Computed values

With r²SCAN, we obtain for Ba2Pd6InSb (R-3m) a colour CIELAB (L*) of 76, a colour CIELAB (a*) of 0.00, a colour CIELAB (b*) of 1 and a colour CIELAB (C*) of 1.
Calculations on hexagonal Hf-Rh-Ga compound Hf6RhGa2 (P-62m, hexagonal) with r²SCAN yield a colour CIELAB (L*) of 76, a colour CIELAB (a*) of -1, a colour CIELAB (b*) of 0.00 and a colour CIELAB (C*) of 1.
Calculations on orthorhombic Mg-Ag-Ga compound MgAg3Ga2 (Cmmm, orthorhombic) with r²SCAN yield a colour CIELAB (L*) of 88, a colour CIELAB (a*) of 1, a colour CIELAB (b*) of 2 and a colour CIELAB (C*) of 2.
Calculations on Sc2ZnSi2 (C2/m) with r²SCAN yield a colour CIELAB (L*) of 75, a colour CIELAB (a*) of 0.00, a colour CIELAB (b*) of -1 and a colour CIELAB (C*) of 1.
With r2SCAN+rVV10, we obtain for Co3PtTe8 (C2/m) a colour CIELAB (L*) of 79, a colour CIELAB (a*) of -4, a colour CIELAB (b*) of 5 and a colour CIELAB (C*) of 6.
Calculations on LiAg2Al (Fm-3m) with r²SCAN yield a colour CIELAB (L*) of 90, a colour CIELAB (a*) of 1, a colour CIELAB (b*) of 41 and a colour CIELAB (C*) of 41.
With r²SCAN, we obtain for tetragonal Ca2NiAl4Si2 (calcium nickel aluminum silicide) (I4/mmm, tetragonal) a colour CIELAB (L*) of 76, a colour CIELAB (a*) of -2, a colour CIELAB (b*) of -2 and a colour CIELAB (C*) of 3.
With r²SCAN, we obtain for TiFe2B4 (Immm) a colour CIELAB (L*) of 78, a colour CIELAB (a*) of -2, a colour CIELAB (b*) of 6 and a colour CIELAB (C*) of 7.
With r²SCAN, we obtain for monoclinic Pd-Pt-In compound Pd2Pt3In2 (C2/m, monoclinic) a colour CIELAB (L*) of 80, a colour CIELAB (a*) of 1, a colour CIELAB (b*) of 4 and a colour CIELAB (C*) of 4.
Calculations on rhombohedral La-Mg-Al compound La4Mg3Al (R-3m, rhombohedral) with r²SCAN yield a colour CIELAB (L*) of 82, a colour CIELAB (a*) of -1, a colour CIELAB (b*) of 1 and a colour CIELAB (C*) of 1.
Calculations on hexagonal Sc-Mg-Pd compound Sc3Mg2Pd3 (P6_3/mcm, hexagonal) with r²SCAN yield a colour CIELAB (L*) of 81, a colour CIELAB (a*) of 1, a colour CIELAB (b*) of 13 and a colour CIELAB (C*) of 13.
With r²SCAN, we obtain for PtCuAgAu (P4mm) a colour CIELAB (L*) of 84, a colour CIELAB (a*) of 0.00, a colour CIELAB (b*) of 5 and a colour CIELAB (C*) of 5.